HfCo<sub>6</sub>Ge<sub>4</sub> (space group P-6m2, No. 187); r2SCAN; a 6.691 Å; lattice constant c 3.573 Å; mass per unit volume 9.862 g/cm3; average nearest-neighbor distance 2.356 Å; average nearest-neighbor distance around Co (CN = 11) 2.565 Å
Ag<sub>2</sub>Au<sub>6</sub>Mn (space group C2/m, No. 12); PBEsol; a 9.110 Å; cell parameter along the b axis 3.999 Å; lattice constant c 8.655 Å; mass per unit volume 16.14 g/cm3; average nearest-neighbor distance 2.828 Å; β angle of the conventional unit cell 108.6 degrees
Fe<sub>6</sub>MnGe (space group P-6m2, No. 187); PBEsol (remark: doubtful); a 4.962 Å; lattice constant c 4.006 Å
A-site-ordered perovskite Mn<sub>4</sub>Cu<sub>3</sub>EuO<sub>12</sub>, vanadium on the Mn site, 1 out of 8; PBEsol (remark: not the ground state); a 7.195 Å; average distance from the dopant site to its 6 nearest neighbors 1.900 Å; relative change in volume per atom 0.359 %
Fe<sub>2</sub>Cs<sub>6</sub>O<sub>5</sub> (space group Cm, No. 8), Al on the Fe site (AlFe) (site 1 of 2), 1 out of 4; PBEsol; a 7.409 Å; cell parameter along the b axis 12.09 Å; lattice constant c 7.271 Å; average distance from the dopant site to its 3 nearest neighbors 1.768 Å; relative change in volume per atom 0.843 %
Al<sub>5</sub>ScN<sub>6</sub> (space group P31m, No. 157); HSE06; a 5.513 Å; lattice constant c 4.988 Å
AgMo<sub>5</sub> (space group C2/m, No. 12); r2SCAN; a 9.466 Å; cell parameter along the b axis 4.484 Å; lattice constant c 5.509 Å
SnHgCu<sub>2</sub>S<sub>2</sub>Se<sub>2</sub> (space group Fmm2, No. 42), Cl on the Se site (ClSe), Cl doping level: 12.5%; r2SCAN; a 8.038 Å; cell parameter along the b axis 8.056 Å; lattice constant c 11.39 Å; average distance from the dopant site to its 4 nearest neighbors 2.686 Å; relative change in volume per atom 0.324 %